Calculated properties

formula & case & method & remark & core-level C 1s binding-energy shift (relative to C bonded to 2 H, N and C in gaseous Hf(NEtMe)4) [eV] \\
\hline
amorphous SiO$_2$ surface at a coverage of 4.1 OH per nm² & C atom (in C12H33HfN4; bonded to 2 H, N and C; C-N 1.48 Å, C-C 1.52 Å) of reacted Hf(NEtMe)4 (turned into C12H33HfN4 (with H from the slab, on O)), coverage 0.69 per nm² & HSE06 ΔSCF on r2SCAN+rVV10 geometries & not checked against measurements; one small patch, and a learned potential made the glass; the surface is metastable, as it has a lower form; other products may be lower & 0.04 \\